zeta-V<sub>4</sub>C<sub>3</sub> | r2SCAN meta-GGA | net magnetization 0.00 μB/atom
tetragonal YRhZnSi (P4/nmm) | r2SCAN meta-GGA | net magnetization 0.00 μB/atom
monoclinic Mn<sub>2</sub>TiO<sub>5</sub> (Cc) | r2SCAN+U | maximum on-site magnetic moment 3.40 μ_B | spontaneous magnetization 1.11 T | energetic preference for ferromagnetism over the lowest-lying alternative ordering 6 meV per magnetic atom
hexagonal CsMnBr<sub>3</sub> (P6<sub>3</sub>/mmc) | r2SCAN+U+rVV10 | formation energy -1.64 eV/atom
orthorhombic Sr<sub>2</sub>NiGa<sub>5</sub>Si (Cmcm) | r2SCAN meta-GGA | atomic volume 20.0 Å3/atom
tetragonal V<sub>6</sub>ZnIn (P4/mmm) | r2SCAN meta-GGA | rigidity modulus 49 GPa | elastic modulus (E) 130 GPa
triclinic Au<sub>5</sub>SbS<sub>4</sub> (P-1) | r2SCAN+rVV10 | atomic volume 23.4 Å3/atom
orthorhombic Al<sub>2</sub>SnSi<sub>2</sub> (Amm2) | r2SCAN meta-GGA | ρ 3.81 g/cm³ | energy relative to competing phases 74 meV per atom | atomization energy per atom 3.88 eV/atom | D(E<sub>F</sub>) 0.26 per eV per atom
hexagonal GdBrF(10-12) surface (P6<sub>3</sub>mc) | r2SCAN+rVV10 (remark: may be polar) | surface energy σ 0.41 J/m2
IrTaO5 (P2/c) | r2SCAN+rVV10 | ρ 9.65 g/cm³ | energy relative to competing phases 60 meV per atom | atomization energy per atom 6.25 eV/atom | D(E<sub>F</sub>) 0.19 per eV per atom
TlCa3N3 (P4/mmm), (110) surface | r2SCAN meta-GGA | vacuum work function 3.32 eV
triclinic FeRhO<sub>2</sub>(SO<sub>4</sub>) (P1) | r2SCAN+U+rVV10 | ρ 4.88 g/cm³ | energy relative to competing phases 69 meV per atom
orthorhombic Ca<sub>2</sub>NiPdNH (Pmmm) | r2SCAN meta-GGA | formation energy -0.69 eV/atom
tetragonal FeF<sub>4</sub> (I4<sub>1</sub>/amd) | a test of r2SCAN+U's magnetic order (no splitting calculated) | mean AM spin splitting at the HSE06 level 0.000 eV
monoclinic InRuO<sub>4</sub> (P2<sub>1</sub>/c) | HSE06 hybrid DFT | calculated E<sub>g</sub> 1.77 eV
monoclinic Ti<sub>2</sub>GeO<sub>5</sub> (P2<sub>1</sub>/c) | r2SCAN+U+rVV10 | formation energy -2.81 eV/atom
Tb2Mn2O5 (Cm) | r2SCAN meta-GGA | formation energy -2.85 eV/atom
tetragonal K<sub>4</sub>CdSF<sub>4</sub> (I4/mmm) | r2SCAN meta-GGA | formation energy -2.44 eV/atom
Nb12CrMn3 (Fm-3), double counting: fixed, bands: r2scan, kelvin: 600 | r2SCAN+DMFT at 600 K with a fixed double counting, paramagnetic | DMFT-calculated electronic gap of the paramagnet 0.0 eV | DFT+DMFT mass enhancement factor 1.48 | Sommerfeld coefficient γ per formula unit from DMFT 67.2 mJ/(mol K²) | largest long-time local moment (z component, paramagnetic DMFT) 1.22 μ_B | max. local √⟨m_z²⟩ (DMFT) 2.42 μ_B
monoclinic Sc<sub>2</sub>Mn<sub>3</sub>Si(11-1) surface (C2) | r2SCAN meta-GGA | surface energy σ 1.64 J/m2
CaB2SeO6 (P21/c), no spin | r2SCAN meta-GGA | ρ 3.30 g/cm³ | atomization energy per atom 5.70 eV/atom
triclinic ordered Sn<sub>0.8</sub>Si<sub>0.2</sub> (P-1) | r2SCAN meta-GGA | atomic volume 32.2 Å3/atom
Mg11Ni2Mn7Ge10O40 (R-3m) | r2SCAN meta-GGA | calculated E<sub>g</sub> 1.00 eV
hexagonal ZrVP (P-62m) | r2SCAN meta-GGA | bulk modulus B<sub>0</sub> 169 GPa